At the r2SCAN with semicore states level, a Zn atom (bonded to 4 O at 1.89 to 2.12 Å) in low-density a-InGaZnO4 (ρ = 4.75 g/cm³) (quenched sample no. 1, free of defects) (remark: such values missed their lab check; a learned potential made the glass) shows a ⁶⁷Zn C_Q of 23.7 MHz.